Simulation summary

Calculations on Zr2Pt3Ga5 (Cmc21) with DFT-r2SCAN yield a product of resistivity and electron mean free path along the least favourable axis of 66.3 ×10⁻¹⁶ Ω m².

With DFT-r2SCAN, we obtain for intermetallic Y3PdPt (P-1, no. 2) a product of resistivity and electron mean free path along the least favourable axis of 25.3 ×10⁻¹⁶ Ω m².

Calculations on intermetallic ThCo2Sn2 (P4/nmm, no. 129) with DFT-r2SCAN yield a product of resistivity and electron mean free path along the least favourable axis of 34.5 ×10⁻¹⁶ Ω m².

Calculations on intermetallic Ba2AuIn7 (P4mm, no. 99) with DFT-r2SCAN yield a product of resistivity and electron mean free path along the least favourable axis of 41.6 ×10⁻¹⁶ Ω m².

With r2SCAN+rVV10, we obtain for zinc indium antimonide (Zn3InSb3) (R-3, no. 148) a product of resistivity and electron mean free path along the least favourable axis of 38.1 ×10⁻¹⁶ Ω m².

With DFT-r2SCAN, we obtain for Ag2Sb3S6 (C2/m, no. 12) a product of resistivity and electron mean free path along the least favourable axis of 32.8 ×10⁻¹⁶ Ω m².

With DFT-r2SCAN, we obtain for magnesium ruthenium phosphide (Mg2Ru5P3) (Cmc21, no. 36) a product of resistivity and electron mean free path along the least favourable axis of 149 ×10⁻¹⁶ Ω m².

With DFT-r2SCAN, we obtain for intermetallic Co2Ni3Pt3 (Pmmm, no. 47) a product of resistivity and electron mean free path along the least favourable axis of 8.83 ×10⁻¹⁶ Ω m² and a spin polarisation of the current of 40 %.

With DFT-r2SCAN, we obtain for intermetallic Mn3Pd12Ga (P4/mmm, no. 123) a product of resistivity and electron mean free path along the least favourable axis of 11.3 ×10⁻¹⁶ Ω m² and a spin polarisation of the current of 19 %.

Calculations on intermetallic LaScZn2Ga2 (P-3m1, no. 164) with DFT-r2SCAN yield a product of resistivity and electron mean free path along the least favourable axis of 39.0 ×10⁻¹⁶ Ω m².

With DFT-r2SCAN, we obtain for Pd8In2Ga (Immm) a product of resistivity and electron mean free path along the least favourable axis of 20.2 ×10⁻¹⁶ Ω m².

With DFT-r2SCAN, we obtain for intermetallic Nb2Co3Ir3 (Pm, no. 6) a product of resistivity and electron mean free path along the least favourable axis of 25.2 ×10⁻¹⁶ Ω m².